formula, system, theory, remark, switching barrier [meV per 10-atom cell]
monolayer CuInP2S6 in the CuInP2S6-type structure, "under +1% biaxial strain, homogeneous polarization switching with fixed lattice constants", DFT-r2SCAN, not checked against measurements, 301.41